DFT results

Compound	Symmetry	System	Method	Remark	Result	experimental value
Si8H19AlCl2N2	P2_1	-	rVV10	without LO-TO splitting	highest Γ-point phonon frequency 2239 cm^-1	-
Mn2AgAl3	P4/mmm	-	PET-OMat-S (machine-learned potential)	-	mean atomic volume 14.3 Å³ per atom	-
Si8Ge3C3Sn2	Pm	under 1.5 GPa	WC	-	near-Fermi-level density of states (DOS, window half-width ≈ 0.4 eV) 0.132 states/eV per atom	-
Zr4HfWN6	C2/m	-	PBEsol	-	mean atomic volume 13.1 Å³ per atom	-
PtAg3	P6_3/mmc	unrelaxed symmetry: Cmcm	PET-OMAD-S (machine-learned potential)	-	polycrystalline shear modulus in the Voigt-Reuss-Hill approximation 23.47 GPa; Young's modulus (Voigt–Reuss–Hill average) 66.29 GPa; relative energy E_rel (reference: I4/mmm structure) 166.2 meV per atom; ν (Hill average) 0.412; polycrystalline longitudinal sound velocity 3.597 km s⁻¹; transverse elastic wave velocity in the polycrystal 1.391 km s⁻¹	-
MgLa2NiIn	P4/mmm	strained +4.5% in shear between [110] and [001]	r²SCAN	-	mean distance to the closest neighbouring atom 2.777 Å; shortest La–X distance (X in the first shell) 2.650 Å; longest La bond length in the first coordination shell 2.650 Å	-
chalcopyrite CuTlTe2	-	-	PET-MAD-S 1.6 (machine-learned potential)	-	heat of formation -0.20 eV atom⁻¹	CuTlTe2 (phase not stated): formation enthalpy = -72.6 kJ/mol (298 K, EMF)
V2PdSi2	P4/mbm	-2.25% biaxial strain in the (001) plane	PET-OMat-S (machine-learned potential)	-	mean atomic volume 13.4 Å³ per atom	-
RuSi2	P4/mmm	-	PBEsol	-	bulk modulus B 189 GPa	-
TlCdCrBr6	P312	-	PBEsol	-	cell parameter a 6.837 Å; c-axis lattice parameter 7.016 Å; mass per unit volume 4.958 g/cm3; mean distance to the closest neighbouring atom 2.606 Å	-
Hf3ZrPd4Ge4	Cm	-0.5% strain applied along the [100] axis	HSE06	-	near-Fermi-level density of states (DOS, window half-width ≈ 0.4 eV) 0.202 states/eV per atom	-
Ti2TaMoSe8	Cm	-	PBEsol+DMFT	-	largest paramagnetic-state d-shell local moment at long times 0.362 μ_B; largest instantaneous d-shell magnetic moment 1.811 μ_B; quasi-particle mass in units of the bare band mass 1.157	-
CaPdPO6	P312	-	TM	-	mean atomic volume 11.5 Å³ per atom	-
Ta2O5	Pbam	-	r²SCAN	-	cell parameter a 5.635 Å; lattice parameter b 12.04 Å; c-axis lattice parameter 3.569 Å; mass per unit volume 6.059 g/cm3; mean distance to the closest neighbouring atom 1.863 Å; shortest O–X distance (X in the first shell) 1.818 Å	Ta2O5 (phase not stated): density = 8.2 g/cm³ (printed as specific gravity)
double perovskite LiLa2TaO6	-	under 6 GPa	PBEsol	-	electron band mass 1.89 m_e	-
Ru3Co2Rh3	Pmm2	under 5 GPa	PBEsol	-	mean atomic volume 12.5 Å³ per atom	-